cadmoselite (cadmium(II) selenide), on the r2SCAN+rVV10 structure by G0W0@r²SCAN → theoretical band gap 1.8 eV; vs observed: band gap 1.74 eV (α, 298 K)
lithium gallium oxide (LiGaO₂) (space group Pna2₁, no. 33), on the r2SCAN structure by PBE0 → theoretical band gap 5.8 eV; vs observed: band gap 5.2 eV